Calculated properties

formula, case, method, remark, lowest-energy charge state with the Fermi level at the GaN valence band edge [e], "q(EF = E_CBM), GaN [e]"
interstitial hydrogen close to the interface between HfO2 and GaN(0001), "depth 4.6 Å in amorphous HfO2 from interface 2 (N-polar (000-1) GaN/a-HfO2), q = +1: bonded to 1 O, q = -1: bonded to 3 Hf", HISS, one site in one model; shallow levels aren't counted, 1, -1
a Ga dangling bond (backed by three N) with added S near the interface of Si3N4 on the polar faces of GaN, "0.6 Å into the GaN from interface 1, the Ga face, (0001), of GaN against Si3N4", TASK, one site in one model; shallow levels aren't counted; a lower structure may be missing; the passivant also bonds to other atoms; its rebonding leaves an atom further out short of a bond, 2, -1
interstitial oxygen close to the interface between Al2O3 and GaN(0001), "5.4 Å into the GaN from interface 2, the N face, (000-1), of GaN against Al2O3, bonded to 4 Ga at charge +2, bonded to 2 Ga + 1 N at charge 0", HISS, one site in one model; shallow levels aren't counted; includes a wider rearrangement of the stack; the defect moves or rebonds away from this site, 2, 0.00
(V_O + 2F) defect near the interface of SiO2 with the GaN(1-100) substrate, "z = 0.7 Å into amorphous SiO2, with z = 0 at interface 1", HISS, one site in one model; shallow levels aren't counted, 1, 0.00